First-principles data

Task: estimate the r²SCAN result for triclinic Sn5O6(2 2 1) (P-1, #2).
Answer: surface energy 0.50 J/m2

Task: estimate the r²SCAN+rVV10 result for monoclinic LiMgCd4Zn5InS12 (P2/m, #10).
Answer: shear modulus 20 GPa and Young's modulus 53 GPa

Task: estimate the r²SCAN result for tetragonal Ca4AuSb2 (I-42d, #122).
Answer: shear modulus 19 GPa and Young's modulus 48 GPa

Task: estimate the r²SCAN+rVV10 result for the (100) surface of MoN2 (Fd-3m) (remark: may be polar).
Answer: surface energy 1.67 J/m2

Q: What does LDA give for Sc2HfCO2 (P63/mmc)?
A: The bulk modulus is 212 GPa.

Task: estimate the r²SCAN result for Ir4SnSb3 (R3).
Answer: theoretical band gap 0.00 eV

Q: What does r²SCAN+rVV10 give for orthorhombic Cu2HgSnTe4 (Pnma, #62)?
A: The bulk modulus is 30 GPa.

Q: What does r²SCAN give for orthorhombic CaAlCrO4 (Pnma, #62)?
A: The largest atomic moment is 2.38 μB, the magnetisation is 0.00 T and the lead of parallel spins over the best other order is -36 meV per magnetic atom.